r2SCAN predicts that VIrSn [F-43m] has a gap slope with pressure of -1.2 meV/GPa, a theoretical gap slope with log volume of 0.21 eV, a theoretical least direct gap slope with log volume of -1.18 eV and a hydrostatic bulk modulus of 180 GPa.

r2SCAN gives Sc2Rh2Ga3 [C2/m] an electrons per atom (filled shells, Sc 3d) of 1.7, a band centre from the Fermi level (filled shells, Sc 3d) of -2.24 eV, an electrons per atom (filled shells, Rh 4d) of 8.4, a band centre from the Fermi level (filled shells, Rh 4d) of -2.84 eV, an electrons per atom (filled shells, Ga 4s) of 1.1 and a band centre from the Fermi level (filled shells, Ga 4s) of -7.03 eV.

r2SCAN predicts that La2ScPt4Sn3 [P-4m2] has a mean Bader charge (La) of 1.62 e, a mean Bader charge (Sc) of 1.57 e, a mean Bader charge (Pt) of -1.48 e and a mean Bader charge (Sn) of 0.37 e.

r2SCAN predicts that Ag3SeS [C2/m] has a permittivity at 633 nm (ε1) of 4.0 and a permittivity at 633 nm (ε2) of 2.0.

HSE06 predicts that Rb2NpPu2Se6 [C2/m] has a theoretical band gap of 1.8 eV.

r2SCAN predicts that SrRuIrP2 [I-4m2] has a states at Fermi level with spin-orbit coupling of 0.29 per eV per atom.

r²SCAN shifted to the HSE06 gap + spin-orbit coupling gives Tl2ThBr4Cl2 [C2/m] a refractive index at long wavelengths of 2.01, an electronic permittivity of 4.04, a refractive index at 589 nm of 2.08, a birefringence at long wavelengths of 0.048, a birefringence at 589 nm of 0.053 and a Abbe number of 20.

r2SCAN predicts that PtZnIn [P-62m] has a unscreened plasma energy of free electrons of 5.48 eV, a least unscreened plasma energy over polarisations of 5.42 eV, a lowest plasmon of 12.08 eV, a plasmonic quality −ε1/ε2 at 633 nm of 1.4, a sunlight absorbed by an opaque piece of 22 % and a daylight through a 10 nm film of 25 %.

HSE06 gives NaMnScF6 [P42nm] a sizes of the largest moments within atomic spheres (Mn) of 4.28 μB.

r²SCAN+rVV10 shifted to the HSE06 gap predicts that C14H42CdN4O16 [C2] has an onset of direct absorption at 1 per μm of 6.42 eV, a theoretical onset above band gap of 0.20 eV, an onset of direct absorption at 10 per μm of 6.48 eV, a direct absorption at 589 nm of 0.00 per μm and an efficiency of an ideal solar cell 0.5 μm thick by direct absorption of 0.0 %.

r²SCAN+rVV10 shifted to the HSE06 gap gives ScInSe2 [R3m] a refractive index at 589 nm (across c) of 3.73 and a refractive index at 589 nm (along c) of 4.16.

r²SCAN+rVV10 predicts that AuSb4 [P21/c] has a states at Fermi level with spin-orbit coupling of 0.36 per eV per atom.

r²SCAN+U+rVV10 predicts that KTl2TiBr6 [P-1] has a mean Bader basin volume (K) of 21.3 Å³, a mean Bader basin volume (Tl) of 35.1 Å³, a mean Bader basin volume (Ti) of 10.3 Å³ and a mean Bader basin volume (Br) of 38.3 Å³.

r2SCAN gives Sr3Pd6Ga2 [Im-3m] a mean Bader charge (Sr) of 1.29 e, a mean Bader charge (Pd) of -0.67 e and a mean Bader charge (Ga) of 0.17 e.

r2SCAN gives Y2CoAuC [P4/mmm] a nearest neighbours (Co–C) of 1.82 Å, a nearest neighbours (Y–C) of 2.50 Å and a nearest neighbours (Y–Au) of 3.09 Å.

r2SCAN predicts that NiRhZnIn [F-43m] has a permittivity at 633 nm (ε1) of -3.7 and a permittivity at 633 nm (ε2) of 15.

r2SCAN gives CrZr2Se4 [C2/m] an electrons per atom (filled shells, Cr 3d) of 4.9, a band centre from the Fermi level (filled shells, Cr 3d) of -2.20 eV, an electrons per atom (filled shells, Zr 4d) of 2.9, an electrons per atom (filled shells, Se 4p) of 4.6 and a band centre from the Fermi level (filled shells, Se 4p) of -4.19 eV.

r2SCAN predicts that NbV3Sn2C2 [P3m1] has an electrons per atom (filled shells, Nb 4d) of 4.2, a band centre from the Fermi level (filled shells, Nb 4d) of -3.30 eV, an electrons per atom (filled shells, V 3d) of 3.9, a band centre from the Fermi level (filled shells, V 3d) of -2.55 eV, an electrons per atom (filled shells, Sn 5s) of 1.4 and a band centre from the Fermi level (filled shells, Sn 5s) of -7.95 eV.

r2SCAN predicts that SrMg5 [P6/mmm] has a volume of 28 Å³ per atom.

r²SCAN+rVV10 predicts that AgHg(BF4)F2 [P1] has an energy above hull of 89 meV/atom, a cohesive energy of 3.88 eV/atom, a density of 5.67 g/cm³ and a formation energy with spin-orbit coupling of -2.153 eV/atom.

r²SCAN+U predicts that CeLuO3 [Pnma] has an energy above hull of 11 meV/atom and a density of 8.35 g/cm³.

r2SCAN predicts that Na2TlAlO4 [I-4] has an energy above hull of 89 meV/atom, a cohesive energy of 4.32 eV/atom, a density of 4.96 g/cm³ and a formation energy with spin-orbit coupling of -1.918 eV/atom.

r²SCAN+rVV10 gives C8H14Cl4CuN4S2 [P-1] an other spins edge below the valence band top of 0.01 eV and an other spins edge above the conduction band bottom of 2.99 eV.

r2SCAN gives La2PdCu [P21/m] a field gradient Vzz (Pd) of 6.78 ×10²¹ V/m², a field gradient's asymmetry (Pd) of 0.86, a quadrupole coupling size (Pd) of 108 MHz, a highest NQR line (Pd) of 29.3 MHz, a field gradient Vzz (Cu) of 3.63 ×10²¹ V/m² and a field gradient's asymmetry (Cu) of 0.54.